Crystal  Symmetry  Theory  Ag 4d partial density of states at the Fermi level per eV per Ag atom  F 2p partial density of states at the Fermi level per eV per F atom
tetragonal Ag1 F3 Rb1  I4/mcm, no. 140  r²SCAN  0.62  0.16